{"compound": "Y2PtCu4Ga3", "space_group": "P-4m2", "system": "La substituting for Y, 1 in 8", "method": "vdW-DF2", "DOS within ~0.4 eV of EF [states/eV per atom]": 0.537}
{"compound": "Al2Co2Ge", "space_group": "P-3m1, No. 164", "system": "neutral antisite Al on the Ge sublattice, calculated in a cell of 30 atoms", "method": "PBEsol", "DOS within ~0.4 eV of EF [states/eV per atom]": 0.638}
{"compound": "RhCu2In", "space_group": "P4/mmm", "system": "Hg substituting for In, 1 in 8", "method": "r²SCAN+SOC", "DOS within ~0.4 eV of EF [states/eV per atom]": 0.281}
{"compound": "CP3Se3Y8", "space_group": "R-3m, No. 166", "system": "neutral He interstitial defect, calculated in a cell of 30 atoms", "method": "HSE06", "DOS within ~0.4 eV of EF [states/eV per atom]": 0.377}
{"compound": "ordered Ge1.5Si5.5C", "space_group": "P1, No. 1", "method": "PBEsol", "DOS within ~0.4 eV of EF [states/eV per atom]": 0.130}
{"compound": "infinite-layer CaCuO2", "system": "Sc substitutional on Ca, substitution level 1/8", "method": "r2SCAN", "DOS within ~0.4 eV of EF [states/eV per atom]": 0.162}
{"compound": "rock-salt ZnS", "space_group": "Fm-3m", "method": "PBEsol", "DOS within ~0.4 eV of EF [states/eV per atom]": 0.296}
{"compound": "AgAl7", "space_group": "Fm-3m, No. 225", "method": "LDA", "DOS within ~0.4 eV of EF [states/eV per atom]": 0.366}
{"compound": "S4Sc3", "space_group": "Cmmm, No. 65", "system": "P substitutional on S (4-fold site), 25% P doping", "method": "r2SCAN", "DOS within ~0.4 eV of EF [states/eV per atom]": 0.195}
{"compound": "Hf3InN", "space_group": "Cmcm, No. 63", "system": "neutral Hf-site vacancy (15-fold site), calculated in a cell of 30 atoms", "method": "PBEsol", "DOS within ~0.4 eV of EF [states/eV per atom]": 0.556}
{"compound": "InNi5V", "space_group": "P4/mmm, No. 123", "method": "LDA", "DOS within ~0.4 eV of EF [states/eV per atom]": 0.743}
{"compound": "Ni3Si", "space_group": "I4/mmm", "method": "rMS-RPBEl", "DOS within ~0.4 eV of EF [states/eV per atom]": 0.944}
{"compound": "Al2CuMo", "space_group": "P4/mmm, No. 123", "system": "neutral Mo-site vacancy, calculated in a cell of 32 atoms", "method": "AM05", "DOS within ~0.4 eV of EF [states/eV per atom]": 0.505, "spin polarization P close to the Fermi level [%]": 4.86, "maximum local spin moment [μ_B]": 0.273}
{"compound": "Pb3Ru2Sn", "space_group": "Fmm2, No. 42", "method": "HSE06", "DOS within ~0.4 eV of EF [states/eV per atom]": 0.532, "isotropic shear modulus μ (Hill approximation) [GPa]": 51.89, "Hill-averaged Young's modulus [GPa]": 135.0, "maximum zone-centre phonon frequency ω_max of the modelled cell [1/cm]": 198.8, "enthalpy of mixing ΔH_mix from the I4/mcm end members RuSn2 and RuPb2 [meV atom⁻¹]": 13.54, "polycrystalline Poisson's ratio ν (Hill average)": 0.301}
{"compound": "La3Pt7Rh2", "space_group": "C2/m, No. 12", "method": "r2SCAN", "DOS within ~0.4 eV of EF [states/eV per atom]": 0.695}
{"compound": "AgPt2Sc", "space_group": "I4/mmm, No. 139", "system": "Ta substitutional on Sc, substitution level 1/8", "method": "r2SCAN", "DOS within ~0.4 eV of EF [states/eV per atom]": 0.347}
{"compound": "tantalum heminitride", "space_group": "P-31m, No. 162", "method": "r2SCAN", "DOS within ~0.4 eV of EF [states/eV per atom]": 0.345}
{"compound": "SSe5Sn2Zr", "space_group": "Cm, No. 8", "method": "rVV10", "DOS within ~0.4 eV of EF [states/eV per atom]": 0.258, "isotropic shear modulus μ (Hill approximation) [GPa]": 15.20, "Hill-averaged Young's modulus [GPa]": 39.44, "polycrystalline Poisson's ratio ν (Hill average)": 0.298}
{"compound": "CHf2N5Nb4", "space_group": "P3m1, No. 156", "system": "neutral antisite N on the C sublattice, calculated in a cell of 48 atoms", "method": "PBEsol", "DOS within ~0.4 eV of EF [states/eV per atom]": 0.313}
{"compound": "MgPt4ScSi2", "space_group": "Amm2, No. 38", "method": "HSE06", "DOS within ~0.4 eV of EF [states/eV per atom]": 0.238}
{"compound": "InMg3", "space_group": "P63/mmc, No. 194", "system": "Sn substitutional on In, substitution level 1/12", "method": "PBEsol", "DOS within ~0.4 eV of EF [states/eV per atom]": 0.434}
{"compound": "A15 wolfram", "method": "HISS", "DOS within ~0.4 eV of EF [states/eV per atom]": 0.227}
{"compound": "ordered Hf0.25Zr0.75Sb0.5As0.5", "space_group": "P3m1, No. 156", "method": "AM05", "DOS within ~0.4 eV of EF [states/eV per atom]": 0.324}
{"compound": "Ti2Ni3", "space_group": "Cmcm", "method": "OFR2", "DOS within ~0.4 eV of EF [states/eV per atom]": 0.760}